Computed values

compound & symmetry & case & functional & remark & result \\
\hline
the reaction HCOOH* → HCOO* + H* on Ru(0001) precovered with 0.6 cymene per nm² & - & 1.59 nm² cell, cymene: p-cymene & rev-vdW-DF2 & this method missed its lab check on clean surfaces' barriers; the clean surface's cell may differ in width & ΔE$_{TS}$ relative to the clean surface (gas-phase reference for both) -0.02 eV \\
reactant-complex minimum on the gas-phase potential energy surface for the protolysis InCl$_{3}$ + HN(CH$_{3}$)$_{2}$ → In(N(CH$_{3}$)$_{2}$)Cl$_{2}$ + HCl & - & singlet state & PW6B95-D3(BJ)//ωB97X-D3(BJ) & not checked against measurements & enthalpy relative to the separated reactants at 298 K -135.3 kJ mol⁻¹ \\
alpha-Al2O3 & R-3c & Mg on Al's site next to interstitial H, net spin 0 μB at charge 0 and 1 μB at charge -1, in a metastable form at charge 0 & DFT-HSE06 & one charge is never the lowest (negative U); one vibration describes it poorly; from an extrapolated curve; such values missed their lab check & S (q = -1, from the q = 0 geometry) 61 \\
SiHBr adsorbed on Si-terminated Mo5Si3(110) & - & - & r²SCAN+rVV10//rev-vdW-DF2 & the same calculation in rev-vdW-DF2 missed its lab check & E$_{form}$ (ref. SiH$_{4}$(g), HBr(g), H$_{2}$(g)) -1.87 eV \\
an O vacancy with added 2 H near the interface of Al2O3 on GaN(0001) & - & 4.8 Å into the amorphous Al2O3 from interface 1, the Ga face, (0001), of GaN against Al2O3 & DFT-r2SCAN & one site in one model; the same calculation in HSE06 missed its lab check & E$_{t}$ − E$_{v}$ (+2/0), GaN 2.07 eV \\
gaseous Te(OMe)2 & - & name: dimethoxotellurium & G0W0@ωB97X-D3(BJ)//ωB97X-D3(BJ) & not checked against measurements & binding energy of occupied level 8, counted from the highest, with levels of like energy grouped 16.2 eV; binding energy of occupied level 9, counted from the highest, with levels of like energy grouped 19.5 eV; binding energy of occupied level 10, counted from the highest, with levels of like energy grouped 22.3 eV; binding energy of occupied level 11, counted from the highest, with levels of like energy grouped 22.6 eV; binding energy of occupied level 12, counted from the highest, with levels of like energy grouped 30.8 eV \\
ordered Mg$_{0.75}$Cd$_{0.25}$Te & P-43m & Rh$_\text{Mg}$, ordered alloy & r²SCAN+rVV10 & the spin is unsure & unpaired electron count at charge +2 1; unpaired electron count at charge 0 3; unpaired electron count at charge -1 2; m$_{loc}$(Rh), q = +2, PAW-sphere projection 0.51 μ_B; m$_{loc}$(Rh), q = 0, PAW-sphere projection 1.75 μ_B; m$_{loc}$(Rh), q = -1, PAW-sphere projection 1.39 μ_B \\
zincblende SZn & - & N$_\text{i}$ & DD-RSH-CAM & a lower state may be missing; this method missed its lab check on levels & zero-phonon energy for electron capture at a centre of charge +1 2.52 eV; reorganisation energy λ for electron capture by a centre of charge +1 0.82 eV; mean energy of the phonons coupled to electron capture by a center of charge +1 70 meV; configuration-coordinate crossing-point barrier for electron capture by the +1 charge state 0.87 eV; photoluminescence peak energy for radiative recombination of a conduction-band electron with the defect in charge state +1 1.69 eV; emission bandwidth at 300 K for electron capture by a center of charge +1 0.60 eV \\
indium gallium oxide (amorphous, 1 In per 2 Ga) & - & Ga atom (bonded to 4 O; 2.93 Å from the defect) at an O vacancy holding one H (charge +1; as H on metal; the missing O was bonded to 3 Ga; nearest metals Ga at 1.9 Å, Ga at 2.3 Å, Ga at 2.7 Å, Ga at 2.9 Å and Ga at 2.9 Å) & DFT-r2SCAN & not checked against measurements; a learned potential made the glass; without the cell's charged background, about 0.2 eV higher per unit of positive charge; with the core hole its sign may differ & ΔE$_{B}$(Ga 1s, initial state) with respect to the pristine-film Ga average 0.04 eV; initial-state gallium 1s core-electron binding energy minus that of the same atom without the defect 0.12 eV \\
diamond cubic Si & Fd-3m & Ge on Si's site next to Pt on Si's site, net spin 0 μB at charge +2 and 1 μB at charge +1 & HISS & the pair isn't bound at some charges; such barriers missed their lab check, and real ones can be far lower & E$_{b}$ (Marcus), electron capture, q = +2 1.95 eV; height of the crossing point above the initial-state minimum in the configuration coordinate diagram, hole capture at q = +1 0.00 eV; hole capture barrier from Marcus theory (initial charge state +1) 0.00 eV \\
bixbyite In2O3 & Ia-3 & Mg on In's site next to Zn on In's site, charge -1, spin 1/2, on the In site with 6 O at a mean 2.18 Å and the In site with 6 O at a mean 2.19 Å, about C1 symmetry, nucleus: O with 2 In at 2.17 to 2.26 Å and 1 Mg at 2.18 Å, with the most spin & r²SCAN on HSE06 geometries & this charge is never the stable one & eQV_zz/h at the ¹⁷O nucleus -12.3 MHz; net unpaired spin inside the atomic Voronoi polyhedron 0.769 electrons \\
N$_{3}$Nb$_{4}$ & I4/mmm & diffusion of interstitial Ta & DFT-r2SCAN & not checked against measurements & activation energy for migration within the (001) plane 1.20 eV; upper bound on the 3D migration barrier 2.69 eV; dissolution energy of Ta at the rate-limiting saddle point (reference: bulk tantalum) 8.95 eV; ΔE (true interstitial − most stable form, on a host atom's site) 0.26 eV; migration barrier for purely interstitial diffusion, without occupying a host lattice site 2.43 eV \\
reaction MoBr$_{4}$* → MoBr$_{3}$* + Br* on Si-terminated Mo$_{3}$Si(110) precovered with 3.7 N(CH$_{3}$)$_{2}$ per nm² & - & supercell area of 1.35 nm² & harmonic transition-state theory on rev-vdW-DF2 & this method missed its lab check on clean surfaces' barriers; the layer rearranges into a higher form than its reference, and a lower one may exist; the search may have missed a lower arrangement of the layer; any barrier to entering the layer is left out; may be too fast, as any rise to the separated fragments isn't counted & log10 of the unblocked reaction probability per gas-surface encounter at 300 °C (no blocking by the layer) 0.0 \\
AlSc & Pm-3m & Be$_\text{Al}$ & DFT-r2SCAN & - & Bader charge on Be -0.89 e; magnetic moment on the Be atom 0 μ_B; defect relaxation volume -6.2 Å3; minimum Be-Sc distance 2.84 Å; minimum Be-Al distance 3.38 Å \\
C_O-H complex near the a-SiO$_{2}$/a-InGaZnO$_{4}$ interface & - & d$_{int}$ = 4.0 Å (in a-InGaZnO$_{4}$, from interface #1) & DFT-r2SCAN & one site in one model; shallow levels aren't counted; the passivant doesn't stay bonded at the defect; includes a wider rearrangement of the stack & stable charge state across the a-InGaZnO$_{4}$ band gap 7 e \\
(0001) face of beta-Si$_{3}$N$_{4}$ carrying 6.0 NH$_{2}$ sites and 6.0 NH sites per nm² & - & band of the C-C stretch of CH2 bonded to C and Si (mixed with the rock of CH3 bonded to C; the higher in wavenumber of 2 such; one mode per cell) at the reacting site after the step N-H* + Si(nPr)(OMe)3 → N-Si(nPr)(OMe)2* + MeOH, 1.5 nm² surface cell & DFT-PBEsol & not checked against measurements; the product may have lower forms; rough, from few k-points & sum of the two in-plane components of the infrared intensity per cell 52 km/mol \\
tetragonal BaO$_{3}$Ti & P4mm & Li$_\text{i}$ & r²SCAN with HSE06 band edges + a hydrogenic model with r²SCAN's band mass & the perfect host is probably unstable at 0 K; a lower state may be missing; the host's gap is unsure & (0/1+) CTL above the VBM 3.31 eV; (0/1+) CTL below the CBM 0.00 eV \\
As$_{2}$Se$_{3}$ in the amorphous state & - & reaction As-Se + HCl → As-Cl + H-Se of one molecule with one As-Se bond, reaction at the bond whose TS lies lowest of those examined & r²SCAN on r²SCAN+rVV10 geometries & barely checked against measurements; a learned potential made the glass; probably about 0.2 eV too low, to judge by coupled cluster on molecules; the attacked bond doesn't fully break & activation energy relative to the molecule's lowest-energy state next to the bond 0.67 eV \\
the reaction SiH3CH3* → CH3* + SiH3* on Ni-terminated δ-Ni2Si(100) (axes b < a < c) precovered with 5.7 CO per nm² & - & 1.05 nm² cell & rev-vdW-DF2 & not checked against measurements; the layer rearranges into a higher form than its reference, and a lower one may exist & reaction energy with each species adsorbed separately 0.37 eV \\
4H-SiC (P63mc) with O on 2.78% of the Si sites (1.3×10²¹ cm⁻³) & - & periodic array of neutral dopants, site beside 4 C (hexagonal), at the undoped r2SCAN lattice, site symmetry m, no spin-orbit coupling & HSE06 on r²SCAN geometries & not checked against measurements; another form is close in energy, and other methods may prefer it & spin magnetic moment per dopant atom 2 μ_B; spin magnetic moment at the O site 0.13 μ_B; spin moment on the atoms adjacent to O 0.79 μ_B \\
dissociation SiH$_{2}$I$_{2}$* → SiHI$_{2}$* + H* on the mixed Ru/Si-terminated RuSi(110) surface (CsCl structure) precovered with 6.2 CO per nm² & - & supercell area of 0.97 nm² & harmonic transition-state theory on r²SCAN+rVV10//rev-vdW-DF2 & the same calculation in rev-vdW-DF2 missed its lab check on clean surfaces' barriers; it may split as it lands & log10 of the forward rate coefficient in s⁻¹ at 200 °C 7.3; log10 of the forward rate coefficient in s⁻¹ at 300 °C 8.3; log10 of the forward rate coefficient in s⁻¹ at 400 °C 9.0 \\
low-density a-InGaZnO$_{4}$ (ρ = 5.24 g/cm³) & - & O atom (bonded to 1 In, 2 Ga and 1 Zn; 2.99 Å from the defect) at interstitial H (charge +1; as a hydroxyl; nearest metals Ga at 2.4 Å, Ga at 2.6 Å, In at 2.8 Å, In at 3.1 Å and Zn at 3.3 Å) & DFT-r2SCAN & not checked against measurements; a learned potential made the glass; includes a lasting rearrangement of the glass; without the cell's charged background, about 0.2 eV higher per unit of positive charge; with the core hole its sign may differ & ΔE$_{B}$(O 1s, initial state) with respect to the pristine-film O average -0.34 eV; initial-state oxygen 1s core-electron binding energy minus that of the same atom without the defect 0.16 eV \\
wurtzite GaN & - & Ge$_\text{Ga}$-V$_\text{Ga}$ complex, N↑ − N↓ equivalent to 1 μB at q = -1 and 0 μB at q = -2 & HISS & - & configuration coordinate displacement ΔQ for the -1/-2 transition 1.66 amu^½ Å; largest atomic displacement between the -1 and -2 charge states 0.10 Å \\
InP & F-43m & In recoil, 144-atom cell, T = 0 K, struck atom bound to 4 P atoms, initial momentum tilted about 3° from [111] and 3° from the direction of a bonding partner, P atom 2.5 Å forward along the recoil axis at a lateral offset of 0.1 Å & r²SCAN molecular dynamics & - & maximum excursion d$_{max}$ of the primary knock-on atom (PKA) following a recoil of 6.91 eV 1.61 Å; maximum excursion d$_{max}$ of the primary knock-on atom (PKA) following a recoil of 8.29 eV 1.83 Å; maximum excursion d$_{max}$ of the primary knock-on atom (PKA) following a recoil of 9.95 eV 2.19 Å; maximum excursion d$_{max}$ of the primary knock-on atom (PKA) following a recoil of 10.9 eV 3.10 Å; maximum excursion d$_{max}$ of the primary knock-on atom (PKA) following a recoil of 11.9 eV 4.45 Å \\
amorphous oxide with a metal composition of In:Ga:Zn = 5:1:3 & - & O atom (bonded to 1 Ga and 3 Zn; 2.87 Å from the defect) at interstitial H (charge +1; as a hydroxyl; nearest metals Zn at 2.3 Å, Zn at 2.4 Å, Zn at 2.6 Å, In at 2.8 Å and Zn at 3.0 Å) & HSE06 on r²SCAN geometries & such values missed their lab check; a learned potential made the glass & electric quadrupole coupling constant C_Q of the O-17 nucleus -1.94 MHz \\
cyclo[C(CH$_{3}$)(SiCl)CHCHCHCH] on Si-terminated ZrSi$_{2}$(021) (c < a < b) & - & - & optB88-vdW//rev-vdW-DF2 & the same calculation in rev-vdW-DF2 missed its lab check & E$_{f}$ (vs. CH$_{4}$(g), SiH$_{4}$(g), HCl(g), H$_{2}$(g)) 4.52 eV \\
TeZn & F-43m & O$_\text{i}$, ground-state configuration along the migration path & DFT-r2SCAN & not checked against measurements & diagonal component of the isotropic elastic dipole tensor, P$_{11}$ = P$_{22}$ = P$_{33}$ (charge state -2, E$_{F}$ at VBM, positive for lattice expansion) 3.2 eV \\
[Cd(C$_{2}$HO$_{4}$)(H$_{2}$O)$_{5}$]+ in aqueous media & - & octahedral, singlet, ligand bound by 1 carboxyl O, protonated at carboxyl O; ligand, in any protonation state: oxalate & ωB97M-V/SMD//B3LYP-D4 with no outer waters & - & WBI of the Cd–O bond to the ligand's carboxyl group 0.12; lowest Cd–H2O bond order (Wiberg) 0.10; highest WBI among the Cd–H2O bonds 0.12 \\
clean anatase TiO$_{2}$(101) & - & N atom (bonded to N, and to Ti of the surface) of intact adsorbed N2O, 0.86 nm⁻² coverage & HSE06 ΔSCF on r²SCAN+rVV10 geometries & less sure, as electrons probably drifted into a level that the hole pulls down & N 1s binding energy (referenced to the vacuum level of the adsorbate-free surface, calibrated to one measured line) 407.73 eV \\
N substituting for O near the a-Al$_{2}$O$_{3}$/a-InGa$_{3}$Zn$_{2}$O$_{8}$ interface & - & 1.1 Å into the amorphous InGa3Zn2O8 from interface 1, at a site bonded to 2 Ga + 1 In, Fermi level at the VBM of amorphous InGa3Zn2O8, against N2 molecules and O2 molecules & DFT-HSE06 & one site in one model; includes a wider rearrangement of the stack; not converged with the cell's size; an unsure charge correction; its depth differs with its charge; not checked against measurements & formation energy (q = +4) -4.20 eV \\
(001)-oriented polar orthorhombic Hf$_{0.5}$Zr$_{0.5}$O$_{2}$ (space group Pca2_1) between short-circuited (110)-oriented molybdenum electrodes & - & 8 cation planes thick, ordered alloy, bcc Mo strained to fit the film, abrupt single-domain model, polarization counted from cubic fluorite, with Al in place of the metal of the electrode's first plane at its top interface, polarized away from the top interface, at the interface that the polarization points toward & r²SCAN+rVV10 & not checked against measurements; an electrode reconstructed; the film reconstructed here & density of atomic contacts across the interface between film-side O and electrode-side Mo 11.4 per nm²; d$_{min}$(O_film–Mo_electrode) 2.12 Å; mean contact distance d(O_film–Mo_electrode) 2.18 Å; density of atomic contacts across the interface between film-side Hf and electrode-side Mo 13.9 per nm²; d$_{min}$(Hf_film–Mo_electrode) 2.78 Å; mean contact distance d(Hf_film–Mo_electrode) 3.27 Å \\
(-111) facet of HfF$_{4}$ & - & reaction Hf(CH3)2* + 2 F* → Hf vacancy + HfF2(CH3)2(g) at a top Hf atom (originally bonded to 6 F), 1.78 nm² supercell & rev-vdW-DF2//r²SCAN+rVV10 & not checked against measurements & etch product desorption energy 2.13 eV \\